Computed values

According to the study of a defect (r²SCAN, against HSE06's band edges), the O interstitial in Cd1 Cu2 S3 Se1 Sn1 in Cm, monoclinic has a defect's formation energy in mid-gap, under the growth that favours it of 2.21 eV and an interstitial's formation energy in mid-gap, from its element of -0.35 eV.
According to the study of a defect (r²SCAN, against HSE06's band edges), a Cu atom occupying a Si lattice site in ordered BeSiAs₀.₅P₁.₅ in C2, monoclinic has a defect's formation energy in mid-gap, under the growth that favours it of 1.99 eV and a defect's formation energy in mid-gap on its cheapest site, under the growth that favours it of 1.99 eV.
According to the study of a defect (r²SCAN, against HSE06's band edges, with one trapped carrier's self-interaction removed), interstitial Co in alpha-PbO2-type SnO2 in Pbcn has a defect's formation energy in mid-gap, under the growth that favours it of -1.71 eV and an interstitial's formation energy in mid-gap, from its element of -1.71 eV.
According to the study of a defect (r²SCAN, against HSE06's band edges, with one trapped carrier's self-interaction removed), a Bi atom occupying a Ti lattice site in layered perovskite Sr₂TiO₄ has a defect's formation energy in mid-gap, under the growth that favours it of 0.98 eV and a defect's formation energy in mid-gap on its cheapest site, under the growth that favours it of 0.98 eV.
At the the study of a defect (r²SCAN+rVV10, against HSE06's band edges) level, a Mg atom occupying a Sn lattice site in O1 Sn1 in Pmn2₁, orthorhombic shows a defect's formation energy in mid-gap, under the growth that favours it of 1.30 eV.
At the the study of a defect (r²SCAN, against HSE06's band edges) level, V on Ga's site in GaTaO4 in Pnc2 shows a defect's formation energy in mid-gap, under the growth that favours it of -0.09 eV.
According to the study of a defect (r²SCAN, against HSE06's band edges), the P interstitial in Hf3 O8 Sr2 in C2/m, monoclinic has a defect's formation energy in mid-gap, under the growth that favours it of 2.42 eV and an interstitial's formation energy in mid-gap, from its element of 2.30 eV.
According to the study of a defect (r²SCAN, against HSE06's band edges), the As interstitial in In4 O12 Sn3 in P1̄, triclinic has a defect's formation energy in mid-gap, under the growth that favours it of -2.13 eV and an interstitial's formation energy in mid-gap, from its element of -2.13 eV.
At the the study of a defect (r²SCAN+rVV10, against HSE06's band edges) level, the H interstitial in Te1 Zn1 in P6₂22, hexagonal shows a defect's formation energy in mid-gap, under the growth that favours it of 1.94 eV and a formation energy of interstitial H⁺ at the valence-band top of 1.22 eV.
At the the study of a defect (r²SCAN+rVV10, against HSE06's band edges) level, Ni on Ga's site in CuGaTeSe in I212121 shows a defect's formation energy in mid-gap, under the growth that favours it of 0.50 eV.
At the the study of a defect (r²SCAN+rVV10, against HSE06's band edges) level, the H interstitial in Bi4 Ge1 Se7 in P3̄m1, trigonal shows a defect's formation energy in mid-gap, under the growth that favours it of 1.22 eV.
At the the study of a defect (r²SCAN+rVV10, against HSE06's band edges, with one trapped carrier's self-interaction removed) level, Na on Pb's site in β-PbO in Pbcm shows a defect's formation energy in mid-gap, under the growth that favours it of 0.69 eV.
According to the study of a defect (r²SCAN, against HSE06's band edges), interstitial O in Sr2La2O5 in Cmce has a defect's formation energy in mid-gap, under the growth that favours it of 0.61 eV and an interstitial's formation energy in mid-gap, from its element of -0.49 eV.
At the the study of a defect (r²SCAN, against HSE06's band edges) level, the Se interstitial in La3 O6 Sc1 in R3̄, rhombohedral shows a defect's formation energy in mid-gap, under the growth that favours it of 2.53 eV and an interstitial's formation energy in mid-gap, from its element of 2.23 eV.
According to the study of a defect (r²SCAN, against HSE06's band edges), Tc on Ta's site in ferroelectric LiTaO3 in R3c has a defect's formation energy in mid-gap, under the growth that favours it of 0.56 eV.
At the the study of a defect (r²SCAN, against HSE06's band edges) level, the H interstitial in chalcopyrite MgSnP₂ shows a defect's formation energy in mid-gap, under the growth that favours it of 1.40 eV.
At the the study of a defect (r²SCAN, against HSE06's band edges) level, a Re atom occupying a C lattice site in B4 C1 in Cm, monoclinic shows a defect's formation energy in mid-gap, under the growth that favours it of 7.23 eV.
According to the study of a defect (r²SCAN, against HSE06's band edges, with one trapped carrier's self-interaction removed), In on Ti's site in TiSi2O6 in C2/c has a defect's formation energy in mid-gap, under the growth that favours it of 1.11 eV and a defect's formation energy in mid-gap on its cheapest site, under the growth that favours it of 1.11 eV.
At the the study of a defect (r²SCAN+rVV10, against HSE06's band edges, with one trapped carrier's self-interaction removed) level, a Sn atom occupying a Bi lattice site in Bi2 O1 Sr4 in I4mm, tetragonal shows a defect's formation energy in mid-gap, under the growth that favours it of 0.34 eV.
According to the study of a defect (r²SCAN+rVV10, against HSE06's band edges), interstitial O in Cu2InGaTe2Se2 in C2 has a defect's formation energy in mid-gap, under the growth that favours it of 1.81 eV and an interstitial's formation energy in mid-gap, from its element of -0.91 eV.
At the the study of a defect (r²SCAN+rVV10, against HSE06's band edges) level, the N interstitial in Al1 S1 in R3m, rhombohedral shows a defect's formation energy in mid-gap, under the growth that favours it of 2.99 eV and an interstitial's formation energy in mid-gap, from its element of -0.37 eV.
At the the study of a defect (r²SCAN+rVV10, against HSE06's band edges) level, an As atom occupying a Se lattice site in K3 Na1 Se8 Sn3 in P4/nbm, tetragonal shows a defect's formation energy in mid-gap, under the growth that favours it of 1.15 eV.
According to the study of a defect (r²SCAN, against HSE06's band edges), a Bi atom occupying a Si lattice site in wadsleyite (Mg₂SiO₄) in Imma, orthorhombic has a defect's formation energy in mid-gap, under the growth that favours it of 2.33 eV.
At the the study of a defect (r²SCAN+rVV10, against HSE06's band edges) level, interstitial Se in YSb3Se6 in P21/m shows a defect's formation energy in mid-gap, under the growth that favours it of 1.11 eV and an interstitial's formation energy in mid-gap, from its element of 0.87 eV.